Simulation summary

## RhO(CH2CHCHCH2)* fragmentation step giving RhO* + CH2CHCHCH2* on an Rh(211) slab
RPBE//rev-vdW-DF2 results
activation barrier relative to the adsorbed reactant: 0.23 eV

## the reaction MoH(Cp)* → MoH* + (Cp)* on Mo/N-terminated β-Mo2N(001)
r²SCAN+rVV10//rev-vdW-DF2 results
remark: the same calculation in rev-vdW-DF2 missed its lab check; only an estimate, as no saddle converged
activation barrier relative to the adsorbed reactant: 1.56 eV

## elementary step C2H2* → 2CH* on the Ru(10-11) surface
r²SCAN+rVV10//rev-vdW-DF2 results
remark: the same calculation in rev-vdW-DF2 missed its lab check
activation barrier relative to the adsorbed reactant: 0.38 eV
apparent activation barrier, referenced to the gas-phase reactant: -3.34 eV

## reaction Mo(N(CH3)2)4* → Mo(CH3NCH2)(N(CH3)2)3* + H* on Mo(110) precovered with 4.6 H per nm², 1.75 nm² cell
RPBE//rev-vdW-DF2 results
activation barrier relative to the adsorbed reactant: 0.45 eV
apparent activation barrier, referenced to the gas-phase reactant: -0.08 eV
change in transition-state energy from the clean surface, with both energies relative to the gas: 0.18 eV

## the reaction BCl3* → BCl2* + Cl* on W(110)
r²SCAN+rVV10//rev-vdW-DF2 results
remark: the same calculation in rev-vdW-DF2 missed its lab check
activation barrier relative to the adsorbed reactant: 0.12 eV
apparent activation barrier, referenced to the gas-phase reactant: -2.27 eV

## Ir(cyclo[C(CH2)CHCHCHCH])(chd)* dissociation on Ir(111) (forming Ir(chd)* + cyclo[C(CH2)CHCHCHCH]*), chd: 1,3-cyclohexadiene
optB88-vdW//rev-vdW-DF2 results
remark: the same calculation in rev-vdW-DF2 missed its lab check
activation barrier relative to the adsorbed reactant: 0.33 eV

## the reaction CCC* → C2* + C* on Al/Co-terminated CoAl(110)
RPBE//rev-vdW-DF2 results
remark: the program warned about an electronic state
activation barrier relative to the adsorbed reactant: 1.41 eV

## SiCl3CH3_ads → CH3_ads + SiCl3_ads step on the Ru/Si-terminated surface of CsCl-type RuSi(110)
r²SCAN+rVV10//rev-vdW-DF2 results
remark: the same calculation in rev-vdW-DF2 missed its lab check; DFT didn't follow the whole path; an earlier saddle may be higher; further bonds break past the saddle
activation barrier relative to the adsorbed reactant: 0.91 eV
apparent activation barrier, referenced to the gas-phase reactant: 0.30 eV